compound	symmetry	functional	remark	energy of mixing from TiMo2ReS8 and TiW2ReS8 in the Pmm2 structure [meV/atom]
ReWMoTiS8	Pmm2, orthorhombic	optB88-vdW	doubtful: it includes the strain energy of another functional's geometry	2.068